Simulation summary

* amorphous oxide of Ga and Zn in the atomic ratio 1:1, O atom (bonded to 2 Ga and 1 Zn; 2.42 Å from the defect) at interstitial H (charge +1; as a hydroxyl; nearest metals Ga at 2.4 Å, Zn at 2.7 Å, Ga at 2.8 Å, Zn at 2.8 Å and Ga at 3.4 Å): r2SCAN meta-GGA (remark: such values missed their lab check; a learned potential made the glass) electric quadrupole coupling constant C_Q of the O-17 nucleus 4.95 MHz, electric field gradient asymmetry parameter 0.20
* TaB2 (P6/mmm), Zr on Ta's site: RPBE on r²SCAN geometries (remark: not checked against measurements) Zr impurity formation energy, referenced to bulk Zr and bulk Ta -1.18 eV